[r²SCAN] amorphous phase of In-Ga-Zn-O with 1:3:2 cation stoichiometry, Ga atom (bonded to 4 O; 3.78 Å from the defect) at interstitial H (charge +1; as a hydroxyl; nearest metals Ga at 2.3 Å, Zn at 2.4 Å, Zn at 2.4 Å, Ga at 2.7 Å and Zn at 2.7 Å) (remark: such values missed their lab check; a learned potential made the glass): ⁷¹Ga quadrupole coupling constant (C_Q) = 13.2 MHz, electric field gradient asymmetry parameter = 0.50
[RPBE on r2SCAN geometries] AuAl₂ [Fm3̄m, cubic], Be diffusion via vacancies, on Al's site, paired with a vacancy of Al (remark: not checked against measurements): impurity–vacancy binding energy (positive if attractive) = 0.01 eV
[HSE06 on r2SCAN geometries] Li-doped ZnTe (F-43m, 6.25% of Zn sites substituted, 1.1×10²¹ cm⁻³), periodic array of neutral dopants, at the undoped r2SCAN+rVV10 lattice, no spin-orbit coupling (remark: not checked against measurements): shift of the valence band maximum on doping, referenced to the host atomic cores = 0.085 eV, valence-band-edge spectral weight after doping = 98 %, Li-projected weight of the valence-band edge = 0.5 %, doping-induced conduction band edge shift (aligned at the host cores) = 0.150 eV, Bloch character retained by the conduction band edge = 93 %, Li character of the CBM = 0.3 %
[rev-vdW-DF2] α-cristobalite SiO₂(101) with a single-silanol density of 4.9 nm⁻², band of the symmetric N-C stretch of CH3 bonded to N (the lower in wavenumber of 2 such; one mode per cell) at the reacting site after the step Hf-O-H* + SiH(NMe2)3 → Hf-O-SiH(NMe2)2* + HNMe2 (earlier: HfCl4 binds at O-H and loses Cl as HCl, then H2O replaces the grafted group's Cl with OH, releasing HCl (three times)), 1.6 nm² cell (remark: not checked against measurements; the product may have lower forms): integrated IR absorption intensity per cell, polarised along the surface normal = 0.0 km/mol
[HSE06 on r2SCAN geometries] amorphous phase of In-Ga-Zn-O with 1:2:1 cation stoichiometry, H atom (neighbours In at 1.78 Å (which has 4 O), Zn at 1.94 Å (4 O), Ga at 2.11 Å (5 O); nearest O at 2.36 and 2.41 Å) at an O vacancy with one H 3.9 Å away (charge -1; as H on metal; the missing O was bonded to 1 In and 2 Ga; the metals nearest to the vacant site are In at 1.4 Å, Ga at 1.7 Å, Zn at 2.2 Å, Ga at 2.8 Å and Zn at 3.6 Å) (remark: such values missed their lab check, which had only other elements; a learned potential made the glass; metals trap two of the electrons, and in HSE06 such forms are almost never as stable as charge +1; the sign means little, as η is near 1): NQCC C_Q for ²H = 0.044 MHz, electric field gradient asymmetry parameter = 0.99
[CCSD(T)//ωB97X-D3(BJ)] the gas-phase ion-pair formation e⁻ + BMe2(Me-amd) → BMe(Me-amd)⁺ + CH3⁻ + e⁻, Me-amd: N,N'-dimethylacetamidinato (remark: not checked against measurements): Eth (thermochemical, 0 K) = 8.52 eV
[HISS] oxygen interstitial defect in amorphous In-Ga-Zn oxide of metal composition In:Ga:Zn = 1:1:2 (remark: a learned potential made the glass; not checked against measurements; it may sooner change its charge at some sites; a lower hop is often missed): standard deviation over sites of the lowest single-hop barrier (charge -2, the spare oxide ion moves on) = 0.39 eV
[r2SCAN+rVV10//rev-vdW-DF2] elementary step CCHCHCHC* + * → CHCHCHC* + C* on Rh(100) (remark: the same calculation in rev-vdW-DF2 missed its lab check): activation energy from the adsorbed reactant = 1.39 eV